r2SCAN+D4 gives TiO2 in P4/nmm, No. 129 a magnetic moment per atom of 0.0 Bohr magnetons per atom.